First-principles data

| Compound | Case | Method | Remark | Zr 3d BE shift vs. pristine crystal [eV] |
|---|---|---|---|---|
| baddeleyite (O2Zr) | Ge(Zr)-N(O), charge -1, on the O site with 4 Zr at 2.15 to 2.27 Å, atom: Zr with 6 O at 2.06 to 2.28 Å and 1 N at 2.26 Å, 2.3 Å from the defect | HSE06 ΔSCF on r2SCAN geometries | such values missed their lab check, which had only other elements | -0.65 |